- amorphous gallium-zinc oxide (1:5 Ga:Zn), Zn atom (with a share of the trapped electrons; neighbours O at 1.89, 1.97 and 2.18 Å; nearest metal Zn at 2.40 Å; 2.2 Å from the defect) at an O vacancy holding one H (charge -1; as H on metal; the missing O was bonded to 1 Ga and 3 Zn; nearest metals Zn at 1.6 Å, Zn at 2.2 Å, Zn at 2.2 Å, Ga at 2.3 Å and Zn at 3.3 Å): r²SCAN (remark: a learned potential made the glass; it may ionize in a larger cell; metals trap two of the electrons, and in HSE06 such forms are almost never as stable as charge +1) defect-induced increase in the s-electron population of the atom's sphere 0.08
- amorphous Ga-Zn oxide (Ga:Zn = 5:1), Ga atom (with a share of the trapped electrons; neighbours O at 1.88, 1.91 and 1.96 Å; nearest metal Zn at 2.36 Å; 3.47 Å from the defect) at interstitial H (charge -1; as a hydroxyl; nearest metals Zn at 2.2 Å, Ga at 2.6 Å, Ga at 2.7 Å, Ga at 2.8 Å and Ga at 2.9 Å): r²SCAN (remark: a learned potential made the glass; metals trap two of the electrons; includes a lasting rearrangement of the glass) defect-induced increase in the s-electron population of the atom's sphere 0.15
- a-In–Ga–Zn–O with cation ratio In:Ga:Zn = 1:1:2, In atom (with a share of the trapped electrons; neighbours O at 2.23, 2.23 and 2.33 Å; nearest metal Zn at 2.84 Å; 2.91 Å from the defect) at interstitial H (charge -1; as a hydroxyl; nearest metals Ga at 2.3 Å, Ga at 2.4 Å, In at 2.8 Å, In at 2.8 Å and Zn at 2.9 Å): r²SCAN (remark: a learned potential made the glass; it may ionize in a larger cell; metals trap two of the electrons, and in HSE06 such forms are almost never as stable as charge +1; includes a lasting rearrangement of the glass) defect-induced increase in the s-electron population of the atom's sphere 0.34
- non-crystalline Ga$_{2}$O$_{3}$, Ga atom (with a share of the trapped electrons; neighbours O at 1.91, 1.95 and 2.01 Å; nearest metal Ga at 2.45 Å; 1.63 Å from the defect) at an O vacancy with one H 2.5 Å away (charge -1; as H on metal; the missing O was bonded to 3 Ga; the metals nearest to the vacant site are Ga at 1.1 Å, Ga at 1.6 Å, Ga at 2.5 Å, Ga at 3.1 Å and Ga at 3.4 Å): r²SCAN (remark: a learned potential made the glass; metals trap two of the electrons) defect-induced increase in the s-electron population of the atom's sphere 0.13
- amorphous In-Ga oxide (In:Ga = 1:2), In atom (with a share of the trapped electrons; neighbours O at 2.09, 2.12, 2.14 and 2.60 Å; nearest metal Ga at 2.54 Å; 3.17 Å from the defect) at interstitial H (charge -1; as a hydroxyl; nearest metals Ga at 2.5 Å, In at 2.7 Å, Ga at 3.1 Å, In at 3.2 Å and Ga at 3.2 Å): r²SCAN (remark: a learned potential made the glass; the structure isn't a minimum in HSE06; metals trap two of the electrons, and in HSE06 such forms are almost never as stable as charge +1; includes a lasting rearrangement of the glass) defect-induced increase in the s-electron population of the atom's sphere 0.10
- amorphous In-Ga-Zn oxide (In:Ga:Zn = 4:2:3), In atom (with a share of the trapped electrons; neighbours O at 2.11, 2.12, 2.17 and 2.20 Å; nearest metal Zn at 2.60 Å; 2.17 Å from the defect) at an O vacancy with one H 3.7 Å away (charge -1; as H on metal; the missing O was bonded to 1 In, 1 Ga and 2 Zn; the metals nearest to the vacant site are Zn at 1.6 Å, In at 2.0 Å, In at 2.2 Å, Zn at 2.3 Å and Ga at 3.0 Å): r²SCAN (remark: a learned potential made the glass; it may ionize in a larger cell; metals trap two of the electrons, and in HSE06 such forms are almost never as stable as charge +1) defect-induced increase in the s-electron population of the atom's sphere 0.07
- amorphous indium-gallium oxide (3:1 In:Ga), In atom (with a share of the trapped electrons; neighbours O at 2.12, 2.14, 2.17, 2.23 and 2.24 Å; nearest metal In at 2.95 Å; 2.17 Å from the defect) at an O vacancy with one H 2.6 Å away (charge -1; as H on metal; the missing O was bonded to 3 In; the metals nearest to the vacant site are In at 1.6 Å, In at 2.2 Å, In at 2.5 Å, In at 2.8 Å and Ga at 3.0 Å): r²SCAN (remark: a learned potential made the glass; it may ionize in a larger cell; metals trap two of the electrons, and in HSE06 such forms are almost never as stable as charge +1) defect-induced increase in the s-electron population of the atom's sphere 0.05
- amorphous In-Ga oxide (In:Ga = 2:1), In atom (with a share of the trapped electrons; neighbours O at 2.11, 2.13, 2.24 and 2.34 Å; nearest metal Ga at 2.64 Å; 2.55 Å from the defect) at interstitial H (charge -1; as a hydroxyl; nearest metals In at 2.5 Å, Ga at 2.6 Å, In at 2.6 Å, In at 2.7 Å and In at 3.3 Å): r²SCAN (remark: a learned potential made the glass; metals trap two of the electrons, and in HSE06 such forms are almost never as stable as charge +1) defect-induced increase in the s-electron population of the atom's sphere 0.07
- InGaZnO$_{4}$ quenched into the amorphous state at 270 K ps⁻¹, In atom (with a share of the trapped electrons; neighbours O at 2.16, 2.22, 2.23 and 2.34 Å; nearest metal Zn at 2.61 Å; 1.88 Å from the defect) at an O vacancy with one H 3.6 Å away (charge -1; as H on metal; the missing O was bonded to 2 In and 1 Ga; the metals nearest to the vacant site are Zn at 1.5 Å, In at 1.9 Å, Zn at 2.1 Å, Zn at 2.6 Å and Ga at 3.0 Å): r²SCAN (remark: a learned potential made the glass; metals trap two of the electrons, and in HSE06 such forms are almost never as stable as charge +1; includes a lasting rearrangement of the glass) defect-induced increase in the s-electron population of the atom's sphere 0.13
- a-In–Ga–Zn–O with cation ratio In:Ga:Zn = 2:3:1, Ga atom (with a share of the trapped electrons; neighbours O at 1.88, 1.90 and 1.95 Å; nearest metal In at 2.63 Å; 1.7 Å from the defect) at an O vacancy (charge 0; the missing O was bonded to 1 In, 2 Ga and 1 Zn; nearest metals In at 1.6 Å, Ga at 1.7 Å, Ga at 2.3 Å, Zn at 2.8 Å and Ga at 3.4 Å): r²SCAN (remark: a learned potential made the glass) defect-induced increase in the s-electron population of the atom's sphere 0.07
- amorphous In-Ga-Zn oxide (In:Ga:Zn = 3:2:1), Ga atom (with a share of the trapped electrons; neighbours O at 1.94, 2.00, 2.05 and 2.10 Å; nearest metal In at 2.64 Å; 1.66 Å from the defect) at an O vacancy with one H 2.9 Å away (charge -1; as H on metal; the missing O was bonded to 1 In, 1 Ga and 2 Zn; the metals nearest to the vacant site are Ga at 1.7 Å, In at 1.9 Å, Zn at 2.2 Å, Zn at 2.3 Å and In at 3.6 Å): r²SCAN (remark: a learned potential made the glass; it may ionize in a larger cell; metals trap two of the electrons, and in HSE06 such forms are almost never as stable as charge +1) defect-induced increase in the s-electron population of the atom's sphere 0.10
- amorphous indium-gallium oxide (1:5 In:Ga), Ga atom (with a share of the trapped electrons; neighbours O at 1.97, 2.00, 2.08 and 2.10 Å; nearest metal Ga at 2.52 Å; 1.55 Å from the defect) at an O vacancy with one H 2.2 Å away (charge -1; as H on metal; the missing O was bonded to 3 Ga; the metals nearest to the vacant site are Ga at 1.5 Å, Ga at 1.6 Å, Ga at 2.2 Å, In at 3.2 Å and Ga at 3.4 Å): r²SCAN (remark: a learned potential made the glass; metals trap two of the electrons, and in HSE06 such forms are almost never as stable as charge +1) defect-induced increase in the s-electron population of the atom's sphere 0.11
- amorphous Ga-Zn oxide (Ga:Zn = 1:2), Zn atom (with a share of the trapped electrons; neighbours O at 1.94, 2.04 and 2.19 Å; nearest metal Ga at 2.47 Å; 3.65 Å from the defect) at interstitial H (charge -1; as a hydroxyl; nearest metals Zn at 2.5 Å, Ga at 2.5 Å, Zn at 2.6 Å, Zn at 2.7 Å and Zn at 3.0 Å): r²SCAN (remark: a learned potential made the glass; metals trap two of the electrons, and in HSE06 such forms are almost never as stable as charge +1; includes a lasting rearrangement of the glass) defect-induced increase in the s-electron population of the atom's sphere 0.05
- amorphous In2O3, In atom (with a share of the trapped electrons; neighbours O at 2.12, 2.15 and 2.22 Å; nearest metal In at 2.82 Å; 1.8 Å from the defect) at an O vacancy with one H 2.6 Å away (charge -1; as H on metal; the missing O was bonded to 4 In; the metals nearest to the vacant site are In at 1.8 Å, In at 2.1 Å, In at 2.3 Å, In at 3.0 Å and In at 3.9 Å): r²SCAN (remark: a learned potential made the glass; it may ionize in a larger cell; metals trap two of the electrons, and in HSE06 such forms are almost never as stable as charge +1) defect-induced increase in the s-electron population of the atom's sphere 0.14
- amorphous In-Ga-Zn oxide (In:Ga:Zn = 2:1:3), In atom (with a share of the trapped electrons; neighbours O at 2.16, 2.20, 2.25 and 2.29 Å; nearest metal Ga at 2.70 Å; 5.56 Å from the defect) at an O vacancy holding one H (charge -1; as H on metal; the missing O was bonded to 2 In, 1 Ga and 1 Zn; nearest metals In at 2.0 Å, In at 2.2 Å, Zn at 2.5 Å, Ga at 3.0 Å and Zn at 3.1 Å): r²SCAN (remark: a learned potential made the glass; metals trap two of the electrons, and in HSE06 such forms are almost never as stable as charge +1) defect-induced increase in the s-electron population of the atom's sphere 0.08
- amorphous In-Zn oxide (In:Zn = 2:1), In atom (with a share of the trapped electrons; neighbours O at 2.13, 2.17 and 2.25 Å; nearest metal Zn at 2.65 Å; 4.25 Å from the defect) at interstitial H (charge -1; as a hydroxyl; nearest metals Zn at 2.4 Å, Zn at 2.5 Å, Zn at 2.5 Å, Zn at 2.6 Å and In at 3.0 Å): r²SCAN (remark: a learned potential made the glass; it may ionize in a larger cell; metals trap two of the electrons, and in HSE06 such forms are almost never as stable as charge +1) defect-induced increase in the s-electron population of the atom's sphere 0.19
- a-In–Ga–Zn–O with cation ratio In:Ga:Zn = 3:1:1, In atom (with a share of the trapped electrons; neighbours O at 2.17, 2.18, 2.30 and 2.35 Å; nearest metal In at 2.87 Å; 4.0 Å from the defect) at interstitial H (charge -1; as a hydroxyl; nearest metals Ga at 2.4 Å, Ga at 2.4 Å, In at 3.0 Å, In at 3.0 Å and Zn at 3.3 Å): r²SCAN (remark: a learned potential made the glass; metals trap two of the electrons, and in HSE06 such forms are almost never as stable as charge +1; includes a lasting rearrangement of the glass) defect-induced increase in the s-electron population of the atom's sphere 0.16
- amorphous indium-zinc oxide (1:2 In:Zn), In atom (with a share of the trapped electrons; neighbours O at 2.07, 2.08 and 2.32 Å; nearest metal In at 2.79 Å; 3.04 Å from the defect) at interstitial H (charge -1; as a hydroxyl; nearest metals Zn at 2.3 Å, Zn at 2.4 Å, In at 2.8 Å, Zn at 3.0 Å and In at 3.0 Å): r²SCAN (remark: a learned potential made the glass; it may ionize in a larger cell; metals trap two of the electrons, and in HSE06 such forms are almost never as stable as charge +1) defect-induced increase in the s-electron population of the atom's sphere 0.20
- a-In–Ga–Zn–O with cation ratio In:Ga:Zn = 1:3:6, Ga atom (with a share of the trapped electrons; neighbours O at 1.86, 1.87 and 1.87 Å; nearest metal Zn at 2.61 Å; 1.63 Å from the defect) at an O vacancy (charge 0; the missing O was bonded to 1 Ga and 3 Zn; nearest metals Ga at 1.6 Å, Zn at 1.7 Å, Zn at 1.8 Å, Zn at 2.7 Å and Zn at 3.0 Å): r²SCAN (remark: a learned potential made the glass) defect-induced increase in the s-electron population of the atom's sphere 0.07
- amorphous In-Ga-Zn oxide (In:Ga:Zn = 1:4:1), Ga atom (with a share of the trapped electrons; neighbours O at 1.88, 1.89 and 1.93 Å; nearest metal Ga at 2.60 Å; 1.42 Å from the defect) at an O vacancy (charge 0; the missing O was bonded to 3 Ga; nearest metals Ga at 1.4 Å, Ga at 1.7 Å, Ga at 2.4 Å, Ga at 3.5 Å and In at 3.6 Å): r²SCAN (remark: a learned potential made the glass) defect-induced increase in the s-electron population of the atom's sphere 0.08
- amorphous gallium-zinc oxide (1:1 Ga:Zn), Zn atom (with a share of the trapped electrons; neighbours O at 1.96, 2.01 and 2.13 Å; nearest metal Zn at 2.41 Å; 2.05 Å from the defect) at an O vacancy with one H 2.2 Å away (charge -1; as H on metal; the missing O was bonded to 1 Ga and 3 Zn; the metals nearest to the vacant site are Zn at 1.5 Å, Zn at 1.9 Å, Zn at 2.1 Å, Ga at 2.3 Å and Ga at 3.4 Å): r²SCAN (remark: a learned potential made the glass; the structure isn't a minimum in HSE06; metals trap two of the electrons) defect-induced increase in the s-electron population of the atom's sphere 0.07
- a-In–Ga–Zn–O with cation ratio In:Ga:Zn = 1:3:2, Ga atom (with a share of the trapped electrons; neighbours O at 1.85, 1.90 and 1.92 Å; nearest metal Ga at 2.44 Å; 1.75 Å from the defect) at an O vacancy (charge 0; the missing O was bonded to 1 In and 2 Ga; nearest metals Ga at 1.6 Å, Ga at 1.8 Å, In at 2.5 Å, Ga at 3.0 Å and Zn at 3.2 Å): r²SCAN (remark: a learned potential made the glass) defect-induced increase in the s-electron population of the atom's sphere 0.10
- amorphous indium-zinc oxide (1:1 In:Zn), In atom (with a share of the trapped electrons; neighbours O at 2.22, 2.27, 2.29 and 2.58 Å; H at 2.02 Å; nearest metal Zn at 2.79 Å; 1.53 Å from the defect) at an O vacancy with one H 2.3 Å away (charge -1; as H on metal; the missing O was bonded to 1 In and 3 Zn; the metals nearest to the vacant site are In at 1.5 Å, Zn at 1.7 Å, Zn at 1.9 Å, Zn at 2.4 Å and Zn at 3.4 Å): r²SCAN (remark: a learned potential made the glass; it may ionize in a larger cell; metals trap two of the electrons, and in HSE06 such forms are almost never as stable as charge +1) defect-induced increase in the s-electron population of the atom's sphere 0.14